inward migration of atomic sulfur at the (100) surface of copper, S coverage 1.7 nm⁻², inward, lowest-energy surface site → lowest-energy site at 2.15–4.3 Å depth by RPBE on rescaled rev-vdW-DF2 geometries (remark: not checked against measurements; the saddle leads to a state with a displaced host atom) → overall activation barrier E$_a$ (not ZPE-corrected) 4.00 eV
diffusion of subsurface B toward the Rh(110) surface, absorbed B (up to 2.15 Å deep) to adsorbed, each in its lowest-energy site, 1.6 atoms/nm² by rev-vdW-DF2 (remark: not checked against measurements; a host atom moved far off its site) → overall activation barrier E$_a$ (not ZPE-corrected) 0.19 eV, zero-point energy correction to the barrier -0.01 eV, attempt frequency at 300 °C 5.3e+12 s⁻¹